When Zn6S3SeTe2 (Pmm2) is calculated with MACE-MPA-0 (machine-learned potential), the ΔH_f is -0.64 eV per atom.
When SnCdSeTe (R3m) is calculated with PET-OMAD-S (machine-learned potential), the ΔH_f is -0.36 eV per atom.
When ZnFe2Se4 (Fd-3m) is calculated with WC (remark: not the ground state; doubtful: it includes the strain energy of another functional's geometry), the ΔH_f is -0.22 eV per atom.
In experiments on GeO2 (P3221), the formation enthalpy is -131.7 kcal/mol (quartz type). We ran DFT (LDA) on α-quartz GeO2 (P3221) and found that its ΔH_f is -1.85 eV per atom.
We ran DFT-PBE on Nb4AsP3 (C2) (remark: doubtful: it includes the strain energy of another functional's geometry) and found that its ΔH_f is -0.90 eV per atom.
We ran PET-OMat-S+D3(BJ) (machine-learned potential) on CdZnSSe (R3m) and found that its ΔH_f is -0.68 eV per atom.
Measurements on MoC (phase not stated) find a formation enthalpy of -2 kcal/mol (298 K). We ran PET-MAD-S 1.6 (machine-learned potential) on molybdenum monocarbide (P3m1) and found that its ΔH_f is 0.20 eV per atom.
We ran revTPSS on CSi9 (I-4m2) (remark: doubtful: it includes the strain energy of another functional's geometry) and found that its ΔH_f is 0.15 eV per atom.